DFT results

GGA-PBEsol run on VAlO4 (P2/c), neutral Va_O defect (next to 1 Al and 2 V), 24 atoms/cell finished: net spin magnetization integrated over the cell = 2 μB, highest spin magnetic moment among all atomic sites = 0.521 μB